- ruthenium silicide (Ru5Si3) (#55), dilute Cd impurity: r2SCAN meta-GGA heat of solution of Cd 1.32 eV, heat of solution of Cd at saturation 1.32 eV, change of volume by one atom of Cd 6.7 Å³
- intermetallic Ru5Rh (#8), dilute Cd impurity: r2SCAN meta-GGA heat of solution of Cd 1.31 eV, heat of solution of Cd at saturation 1.59 eV, change of volume by one atom of Cd 5.1 Å³
- orthorhombic W2C, dilute Cd impurity: r2SCAN meta-GGA heat of solution of Cd 2.78 eV, heat of solution of Cd at saturation 2.78 eV, change of volume by one atom of Cd 4.4 Å³